Computed values

## orthorhombic As6 Cs2 K1 Rb1 (Fmm2, #42)
PET-MAD-S 1.6 (machine-learned potential) results
highest zone-centre vibration of the computed cell: 295.9 cm⁻¹

## tetragonal Co2 Fe1 Ga1 (P4/mmm, #123)
LDA results
density of states within about 0.4 eV of the Fermi level: 0.764 states/eV per atom
spin polarisation near the Fermi level: -28.12 %
largest spin moment on one atom: 2.578 μB

## cubic Cs2 H6 Na1 Sc1 (Fm-3m, #225), neutral V$_{\mathrm{H}}$, 40-atom supercell, referenced to the pure elements
r2SCAN results
formation energy: 1.3 eV

## Cs5AuAsP (R3m)
HSE06 results
computed band gap: 1.4 eV